* ZrTi2Ga in P2/m: r²SCAN Drude plasma energy ħΩ_p 2.35 eV, Fermi-surface rms average of vF 2.19 ×10⁵ m/s, ρ0λ product 21.4 ×10⁻¹⁶ Ω m², lowest free-carrier plasma energy 1.61 eV, plasma frequency along the direction where it is highest 3.23 eV, ρ × λ (best axis) 12.9 ×10⁻¹⁶ Ω m²
* Y3Mg7Ir4 in #12: r²SCAN ε2 at 3 eV excluding the intraband (Drude) term 13, ε2 at 5 eV excluding the intraband (Drude) term 4.4
* Ag12ZnSn3 in #123: r²SCAN wavelength of the dip in R(λ) 480 nm, dip reflectance 58 %
* Ca5MnO6 in C2/m: r2SCAN+U elastic constant C46 2.8 GPa
* Rb2ThI5Br in #107: HSE calculated minimum direct band gap 3.78 eV, calculated band gap including spin-orbit coupling 3.53 eV, calculated minimum vertical band gap in the presence of SOC 3.53 eV
* hexagonal YH3 in #185: r²SCAN in-plane (ab) electron effective mass 0.46 m₀, electron effective mass along the c axis 0.51 m₀
* Li2MgPb in #225: r²SCAN perceptual lightness L* 87, a* -8, b* value -2, chroma C* 8
* MgZn2Ti3O8 in #12: HSE max abs(m) in Ti atomic spheres 0.62 Bohr magnetons
* KMo3Se3 in #176: r²SCAN perceptual lightness L* 68, a* -1, b* value -4, chroma C* 4
* Nb2Ni2In in P4/mbm: r²SCAN magnitude of the Ni quadrupole coupling constant 12.0 MHz, highest Ni NQR frequency 6.03 MHz, In-site Vzz 9.61 ×10²¹ V/m², ηQ(In) 0.00, magnitude of the In quadrupole coupling constant 179 MHz, highest In NQR frequency 29.9 MHz
* NiRuGaAl in #47, 99Ru Mössbauer effect: r²SCAN ruthenium isomer shift referenced to metallic ruthenium -0.51 mm/s, ruthenium nuclear quadrupole coupling e²Qq 0.11 mm/s, Ru-site Vzz 1.44 ×10²¹ V/m², ηQ(Ru) 0.38
* NiCo2O6 in #12: r2SCAN+U+rVV10 mean Bader effective charge QB of Ni 1.55 e, mean Bader effective charge QB of Co 1.69 e, mean Bader effective charge QB of O -0.82 e
* NiNb2O6 in #136: r2SCAN+U average electron effective mass 2.10 m₀
* Ta2Ru3Rh3 in Pmmm: r²SCAN total spin magnetization with SOC 0.22 μB per formula unit
* steedeite (NaMn2H2Si3BO11): r2SCAN+U elastic constant C45 1.5 GPa, elastic constant C46 0.4 GPa, elastic constant C56 -9.5 GPa
* MnGaAlSe4 in #82: r2SCAN+rVV10 Se-site Vzz -16.9 ×10²¹ V/m², ηQ(Se) 0.93